{"formula": "Q³ α-cristobalite SiO2(101) surface (4.9 SiOH nm⁻²)", "case": "band of the antisymmetric deformation of CH3 bonded to Si (4 modes per cell) at the reacting site after the step O-H* + SiMe3Cl → O-SiMe2Cl* + CH4, computational cell 1.6 nm² in area", "xc": "rev-vdW-DF2", "remark": "not checked against measurements; the product may have lower forms", "infrared intensity (per cell, field normal to the surface) [km/mol]": 8.4}
{"formula": "Si(100)-(2×1), with one H on each dimer atom", "case": "band of the wag of CH2 bonded to C and N (mixed with the umbrella of CH3 bonded to C; 3 modes per cell) at the reacting site after the step Si-H* + Hf(NEtMe)4 → Si-Hf(NEtMe)3* + HNEtMe, 1.2 nm² cell", "xc": "r2SCAN+rVV10", "remark": "not checked against measurements; this method's intensities are noisy on Si and Ge, and weak ones by twofold or more; the product may have lower forms", "infrared intensity (per cell, field normal to the surface) [km/mol]": 2.6}